DFT results

DFT-PBEsol run on TiVSn2O8 (space group No. 71) (remark: without LO-TO splitting) finished: highest Γ-point phonon frequency = 761 cm⁻¹
DFT-r2SCAN run on Mg2Hg3OTe4 (space group R3m) (remark: without LO-TO splitting) finished: highest Γ-point phonon frequency = 398 cm⁻¹